DFT results

diamond cubic Si (Fd-3m), B on Si's site next to S on Si's site, charge 0, spin 1/2, about C3v symmetry, nucleus: Si with 4 Si at 2.36 Å, 9.33 Å from the atom with the most spin, mean of 3 alike; r2SCAN on HSE06 geometries (remark: probably depends on the cell's size); net spin on the atom (in its Voronoi cell) 0.004 electrons